DFT results

Formula & System & Functional & Remark & Change in adsorption energy relative to the clean surface (positive = weaker binding) [eV] \\
\hline
H$_2$ adsorbed on the Mo(321) surface with 2.4 preadsorbed Cp ligands per nm² & supercell area of 1.67 nm² & rev-vdW-DF2 & this method missed its lab check on clean surfaces; it may split as it lands; the layer has a lower arrangement that the search missed; the clean surface's cell may differ in width & 0.05 \\